Simulation summary

Calculations on a Ga atom (bonded to 5 O; 3.72 Å from the defect) at interstitial H (charge -1; as a hydroxyl; nearest metals Ga at 2.2 Å, Ga at 2.4 Å, In at 2.7 Å, In at 3.0 Å and Ga at 3.2 Å) in indium gallium oxide (amorphous, 1 In per 5 Ga) with HSE06 on r2SCAN geometries (remark: such values missed their lab check; a learned potential made the glass; metals trap two of the electrons, and in HSE06 such forms are almost never as stable as charge +1; includes a lasting rearrangement of the glass) yield a quadrupole coupling C_Q of ⁷¹Ga of 10.2 MHz.
With LAK on r2SCAN geometries, we obtain for a Ga atom (bonded to 5 O; 3.85 Å from the defect) at an O vacancy (charge +2; the missing O was bonded to 3 Ga; nearest metals Ga at 2.3 Å, Ga at 2.3 Å, Ga at 2.9 Å, Ga at 3.0 Å and Zn at 3.3 Å) in gallium zinc oxide (amorphous, 5 Ga per 1 Zn) (remark: such values missed their lab check; a learned potential made the glass; includes a lasting rearrangement of the glass; the sign means little, as η is near 1) a quadrupole coupling C_Q of ⁷¹Ga of 7.6 MHz.
Calculations on a Ga atom (bonded to 5 O at 1.85 to 2.03 Å) (the higher in coupling of 2 such) in non-crystalline InGaZnO4 formed by cooling at 3 kelvin per picosecond (defect-free, quenched sample 6) with LAK on r2SCAN geometries (remark: such values missed their lab check; a learned potential made the glass; the sign means little, as η is near 1) yield a quadrupole coupling C_Q of ⁷¹Ga of -16.3 MHz.
With HSE06 on r2SCAN geometries, we obtain for a Ga atom (bonded to 4 O; 3.56 Å from the defect) at interstitial H (charge +1; as a hydroxyl; nearest metals Ga at 2.6 Å, In at 2.7 Å, In at 2.7 Å, Zn at 3.2 Å and Ga at 3.2 Å) in amorphous indium gallium zinc oxide with an atomic ratio of In:Ga:Zn = 2:3:1 (remark: such values missed their lab check; a learned potential made the glass; includes a lasting rearrangement of the glass) a quadrupole coupling C_Q of ⁷¹Ga of 24.4 MHz.
With HSE06 on r2SCAN geometries, we obtain for a Ga atom (bonded to 5 O; 3.06 Å from the defect) at interstitial H (charge -1; as H on metal; nearest metals In at 1.8 Å, Ga at 2.5 Å, Zn at 2.7 Å, In at 3.0 Å and Ga at 3.1 Å) in amorphous indium gallium zinc oxide with an atomic ratio of In:Ga:Zn = 3:2:1 (remark: such values missed their lab check; a learned potential made the glass; usually not the lowest form at this charge) a quadrupole coupling C_Q of ⁷¹Ga of 26.7 MHz.
Calculations on a Ga atom (bonded to 4 O; 3.39 Å from the defect) at interstitial H (charge -1; as H on metal; nearest metals Ga at 1.7 Å, Ga at 1.9 Å, Ga at 2.8 Å, Ga at 3.2 Å and Ga at 3.3 Å) in amorphous Ga2O3 with DFT (r2SCAN) (remark: such values missed their lab check; a learned potential made the glass; usually not the lowest form at this charge) yield a quadrupole coupling C_Q of ⁷¹Ga of -15.0 MHz and a field-gradient asymmetry η of 0.33.
Calculations on a Ga atom (bonded to 5 O; 3.91 Å from the defect) at an O vacancy holding one H (charge +1; as H on metal; the missing O was bonded to 2 Ga and 2 Zn; nearest metals Ga at 1.7 Å, Ga at 2.2 Å, Zn at 2.5 Å, Zn at 2.5 Å and Zn at 2.9 Å) in amorphous Ga-Zn oxide (Ga:Zn = 2:1) with LAK on r2SCAN geometries (remark: such values missed their lab check; a learned potential made the glass) yield a quadrupole coupling C_Q of ⁷¹Ga of 28.9 MHz.
With LAK on r2SCAN geometries, we obtain for a Ga atom (bonded to 4 O; 3.45 Å from the defect) at interstitial H (charge -1; as a hydroxyl; nearest metals Ga at 2.4 Å, Ga at 2.5 Å, In at 2.5 Å, Ga at 3.3 Å and Ga at 3.5 Å) in amorphous indium gallium zinc oxide with an atomic ratio of In:Ga:Zn = 1:4:1 (remark: such values missed their lab check; a learned potential made the glass; the structure isn't a minimum in HSE06; metals trap two of the electrons, and in HSE06 such forms are almost never as stable as charge +1; includes a lasting rearrangement of the glass) a quadrupole coupling C_Q of ⁷¹Ga of 7.1 MHz.
Calculations on a Ga atom (bonded to 6 O; to 4 O without the defect; 3.70 Å from the defect) at interstitial H (charge -1; as H on metal; nearest metals Ga at 1.6 Å, Zn at 2.2 Å, Zn at 2.6 Å, Ga at 3.1 Å and Ga at 3.2 Å) in amorphous indium gallium zinc oxide with an atomic ratio of In:Ga:Zn = 1:2:1 with DFT (r2SCAN) (remark: such values missed their lab check; a learned potential made the glass; usually not the lowest form at this charge; includes a lasting rearrangement of the glass) yield a quadrupole coupling C_Q of ⁷¹Ga of -29.7 MHz and a field-gradient asymmetry η of 0.31.
With DFT (r2SCAN), we obtain for a Ga atom (bonded to 5 O; 3.88 Å from the defect) at an O vacancy holding one H (charge -1; as H on metal; the missing O was bonded to 1 In and 2 Ga; nearest metals In at 1.5 Å, Ga at 2.1 Å, Ga at 2.1 Å, In at 3.2 Å and Ga at 3.4 Å) in indium gallium oxide (amorphous, 2 In per 1 Ga) (remark: such values missed their lab check; a learned potential made the glass; the structure isn't a minimum in HSE06; it may ionize in a larger cell; metals trap two of the electrons, and in HSE06 such forms are almost never as stable as charge +1) a quadrupole coupling C_Q of ⁷¹Ga of 14.7 MHz and a field-gradient asymmetry η of 0.73.
Calculations on a Ga atom (bonded to 4 O; 3.54 Å from the defect) at an O vacancy with one H 3.7 Å away (charge -1; as H on metal; the missing O was bonded to 1 Ga and 3 Zn; the metals nearest to the vacant site are Ga at 1.3 Å, Ga at 1.7 Å, Zn at 2.3 Å, Zn at 3.3 Å and Zn at 3.4 Å) in amorphous In-Ga-Zn oxide (In:Ga:Zn = 1:3:6) with DFT (r2SCAN) (remark: such values missed their lab check; a learned potential made the glass; metals trap two of the electrons, and in HSE06 such forms are almost never as stable as charge +1; the sign means little, as η is near 1) yield a quadrupole coupling C_Q of ⁷¹Ga of -13.7 MHz and a field-gradient asymmetry η of 0.92.
Calculations on a Ga atom (bonded to 4 O at 1.82 to 1.88 Å) (the higher in coupling of 2 such) in gallium zinc oxide (amorphous, 1 Ga per 1 Zn) (defect-free, quenched sample 3) with r2SCAN with semicore states (remark: such values missed their lab check; a learned potential made the glass) yield a quadrupole coupling C_Q of ⁷¹Ga of 14.5 MHz.
With DFT (r2SCAN), we obtain for a Ga atom (neighbours O at 1.82, 1.85 and 1.86 Å; H at 1.67 Å; nearest metal Zn at 2.94 Å; 1.67 Å from the defect) at an O vacancy holding one H (charge -1; as H on metal; the missing O was bonded to 1 Ga and 3 Zn; nearest metals Ga at 1.8 Å, Zn at 1.9 Å, Zn at 2.5 Å, Zn at 2.9 Å and Zn at 3.3 Å) in amorphous indium gallium zinc oxide with an atomic ratio of In:Ga:Zn = 2:1:3 (remark: such values missed their lab check; a learned potential made the glass; it may ionize in a larger cell; metals trap two of the electrons, and in HSE06 such forms are almost never as stable as charge +1; the sign means little, as η is near 1) a quadrupole coupling C_Q of ⁷¹Ga of -15.5 MHz and a field-gradient asymmetry η of 0.95.
With LAK on r2SCAN geometries, we obtain for a Ga atom (bonded to 4 O; to 5 O without the defect; 3.01 Å from the defect) at interstitial H (charge +1; as a hydroxyl; nearest metals In at 2.5 Å, Ga at 2.7 Å, In at 2.7 Å, In at 2.8 Å and Ga at 2.9 Å) in indium gallium oxide (amorphous, 1 In per 1 Ga) (remark: such values missed their lab check; a learned potential made the glass; the sign means little, as η is near 1) a quadrupole coupling C_Q of ⁷¹Ga of 30.8 MHz.
Calculations on a Ga atom (bonded to 4 O at 1.83 to 1.97 Å) in amorphous indium gallium zinc oxide with an atomic ratio of In:Ga:Zn = 3:1:1 (defect-free, quenched sample 5) with r2SCAN with semicore states (remark: such values missed their lab check; a learned potential made the glass) yield a quadrupole coupling C_Q of ⁷¹Ga of 24.8 MHz.
Calculations on a Ga atom (with a share of the trapped electrons; neighbours O at 1.82, 1.84 and 1.95 Å; nearest metal In at 2.60 Å; 1.47 Å from the defect) at an O vacancy with one H 3.2 Å away (charge -1; as H on metal; the missing O was bonded to 2 In, 1 Ga and 1 Zn; the metals nearest to the vacant site are Ga at 1.5 Å, In at 1.9 Å, In at 2.1 Å, Ga at 3.7 Å and In at 3.8 Å) in amorphous indium gallium zinc oxide with an atomic ratio of In:Ga:Zn = 4:1:1 with DFT (r2SCAN) (remark: such values missed their lab check; a learned potential made the glass; it may ionize in a larger cell; metals trap two of the electrons, and in HSE06 such forms are almost never as stable as charge +1; includes a lasting rearrangement of the glass; the sign means little, as η is near 1) yield a quadrupole coupling C_Q of ⁷¹Ga of -20.1 MHz and a field-gradient asymmetry η of 0.92.